[DFT (PBEsol)] Pt2B (P63/mmc): formation energy = -0.20 eV/atom
[DFT (r2SCAN)] CdZn3S3Se (R3m), +3% shear strain between [0001] and [11-20]: E_strained − E_unstrained = 1.381 meV/atom, shear stress τ = 0.678 GPa
[hybrid DFT (HSE06)] Ca4N4SeS (C2): mixing energy relative to Ca2N2S and Ca2N2Se in the C2/c structure = 3.819 meV/atom
[DFT (PBEsol)] In3BAl2Sb6 (Pmm2): V/N = 29.5 Å^3/atom